First-principles data

[TASK] Si(001) covered by nitrided SiO2, Si dangling bond (backed by three Si, a centre of the Pb family) near the interface, z = 1.0 Å into Si, with z = 0 at interface 1 (remark: one site in one model; the same calculation in HSE06 failed its lab check): E(0/-1) − EV, with EV of Si = 0.96 eV